DFT results

Q: What does hybrid DFT (HSE06) give for AlB4N5 [Imm2]?
A: The calculated bandgap is 4.69 eV.

Task: estimate the DD-r2SCANH result for C8H2Cl4O4 [C2/m] (P = 4.5 GPa).
Answer: calculated bandgap 5.50 eV

Task: estimate the hybrid DFT (HSE06) result for Cu3NbS3Se [R3m].
Answer: calculated bandgap 2.56 eV

Task: estimate the HSEsol result for Pt6In [R-3].
Answer: calculated bandgap 0.00 eV

Q: What does OFR2 give for TaAu3 [Pmmn]?
A: The calculated bandgap is 0.00 eV.

Q: What does N12 give for Li2O [I4_1/amd]?
A: The calculated bandgap is 1.02 eV.
Experimentally, Li2O (Fm-3m) has a band gap of 8.0 eV (single crystal).

Q: What does vdW-DF-cx give for La2ZnPtO6 [R-3]?
A: The calculated bandgap is 1.84 eV.

Q: What does rVV10 give for SnV2S2Se4 [C2/m]?
A: The calculated bandgap is 0.00 eV.

Q: What does r2SCAN+D4 give for C6Al2Cl10N2S4 [P-1]?
A: The calculated bandgap is 0.91 eV.

Task: estimate the rSCAN result for CsMg4SbAs2 [P4/mmm] (under biaxial strain of +2% in the (100) plane).
Answer: calculated bandgap 1.32 eV

Q: What does optB88-vdW give for CaTlInPbBr6 [R3]?
A: The calculated bandgap is 3.11 eV.

Q: What does DFT (r2SCAN) give for Pb5SO8 [P2_1/c] (under biaxial strain of +2% in the (001) plane) (remark: doubtful: the cell may not be fully relaxed)?
A: The calculated bandgap is 2.86 eV.